We ran SevenNet-0 (machine-learned potential) on GaPN2O [Cm] (-1.5% equibiaxial strain in (001)) and found that its strain energy is 5.489 meV atom⁻¹ and its average in-plane stress (tensile positive) is -4.870 GPa.

When AgCu2Ga [P4/mmm] (+2% equibiaxial strain in (001)) is calculated with r2SCAN (remark: doubtful), the strain energy is 2.185 meV atom⁻¹.

When Na2TiMoO6 [R3] (-3% equibiaxial strain in (0001)) is calculated with LDA, the strain energy is 19.07 meV atom⁻¹ and the average in-plane stress (tensile positive) is -9.713 GPa.

When ordered ZnSe0.5Te0.5 [P-4m2] (+1% equibiaxial strain in (100)) is calculated with Stillinger-Weber (force field), the strain energy is 1.994 meV atom⁻¹ and the average in-plane stress (tensile positive) is 1.219 GPa.

When Ga3B3N5As [P3m1] (-2.4% equibiaxial strain in (0001), other strain components zero) is calculated with PBE+D3(BJ), the strain energy is 17.18 meV atom⁻¹ and the average in-plane stress (tensile positive) is -11.76 GPa.

When HfZrNbN3 [P-3m1] (-3% equibiaxial strain in (0001)) is calculated with PET-OMat-S (machine-learned potential), the strain energy is 22.77 meV atom⁻¹ and the average in-plane stress (tensile positive) is -10.92 GPa.

We ran PBEsol on HfWO5 [Pm] (+1.5% biaxial strain in the (100) plane) and found that its strain energy is 3.856 meV atom⁻¹ and its average in-plane stress (tensile positive) is 3.151 GPa.

We ran SevenNet-l3i5 (machine-learned potential) on ordered Zr0.5Ti0.5N [R-3m] (+0.8% equibiaxial strain in (0001)) and found that its strain energy is 1.747 meV atom⁻¹ and its average in-plane stress (tensile positive) is 3.175 GPa.